Calculated properties

rhombohedral Hf6InN in R-3, rhombohedral, (10-11) surface
functional: r²SCAN
surface energy: 1.9 J/m²

trigonal LaAgCdAs2 in P3m1, trigonal
functional: r2SCAN+rVV10
density: 7.06 g/cm³
energy above competing phases: -12 meV/atom
cohesive energy: 3.80 eV/atom

orthorhombic Sr8Pd23TaO32 in Imm2, orthorhombic, (010) surface
functional: r²SCAN
surface energy: 1.6 J/m²

tetragonal CuBe2GaS4 in I-42m, tetragonal, (102) surface
functional: r²SCAN
ionization energy: 5.3 eV